| formula | system | theory | remark | apparent activation energy relative to the separated reactants [eV] | activation barrier from the adsorbed state [eV] |
|---|---|---|---|---|---|
| a-SiO₂ with a surface OH coverage of 4.1 per nm² | reaction [C2H2N3]* + MoO2Cl2 → Cl* + [C2H2N3]MoO2Cl at a full inhibitor layer of 1,2,4-triazole (bound by triazole + OH* → C2H2N3* + H2O; 3.4 per nm²), slab cell with a surface area of 1.45 nm² | rev-vdW-DF2//r2SCAN+rVV10 | not checked against measurements; from a constrained structure, not a true saddle; one patch of a glass that a learned potential made; the slab has a lower form | 0.75 | 1.70 |